Simulation summary

Compound; Symmetry; System; Functional; Result
orthorhombic MgZn3STe3; Amm2; +2% [100] uniaxial strain; PET-OMat-S (machine-learned potential); "energy relative to the unstrained cell 1.747 meV/atom; uniaxial stress, positive in tension 0.972 GPa"
trigonal Cd4S2SeTe; P3m1; -3% [0001] uniaxial strain; DFT-PBEsol; "energy relative to the unstrained cell 4.431 meV/atom; uniaxial stress, positive in tension -1.603 GPa"
2H-LiTaS2; -; -0.5% [1-100] uniaxial strain; PET-OMAD-S (machine-learned potential); "energy relative to the unstrained cell 0.219 meV/atom; uniaxial stress, positive in tension -0.872 GPa"
trigonal MgCdZn4Se6; P3m1; -2.25% [1-100] uniaxial strain; PET-OMat-S+D3(BJ) (machine-learned potential); "energy relative to the unstrained cell 2.324 meV/atom; uniaxial stress, positive in tension -1.348 GPa"
Cu2HfTe3; C2/m; -2.4% uniaxial strain along [100]; DFT-PBEsol; "energy relative to the unstrained cell 3.716 meV/atom; uniaxial stress, positive in tension -2.062 GPa"
tetragonal In3Ga2Sb5; I-4m2; applied [110]–[001] shear of +4.5%; DFT-PBEsol; "energy relative to the unstrained cell 6.108 meV/atom; shear stress 1.358 GPa"
Ca2SnO4; Pbam; +3% biaxial strain in the (001) plane, other dimensions held; DFT-PBEsol; "energy relative to the unstrained cell 19.52 meV/atom; mean in-plane stress, positive in tension 7.738 GPa"
monoclinic AlGaO3; C2/c; under biaxial strain of +0.8% in the (001) plane; PET-OMAD-S (machine-learned potential); "energy relative to the unstrained cell 1.273 meV/atom; mean in-plane stress, positive in tension 2.542 GPa"
triclinic Rb2TeSeS4; P1; ε = +2.4% along [001], all other strain components zero; DFT-r2SCAN; "energy relative to the unstrained cell 1.187 meV/atom; uniaxial stress, positive in tension 0.471 GPa"
YLuH2O2S2; Pm; +2.4% biaxial strain in the (001) plane; PET-OMAD-S (machine-learned potential); "energy relative to the unstrained cell 5.857 meV/atom; mean in-plane stress, positive in tension 2.604 GPa"
rock-salt SnTe; Fm-3m; +1% [111] uniaxial strain; DFT-PBEsol; "energy relative to the unstrained cell 0.357 meV/atom; uniaxial stress, positive in tension 0.431 GPa"
hexagonal WMo3Se8; P-6m2; under biaxial strain of -2% in the (0001) plane; rev-vdW-DF2; "energy relative to the unstrained cell 11.79 meV/atom; mean in-plane stress, positive in tension -4.643 GPa"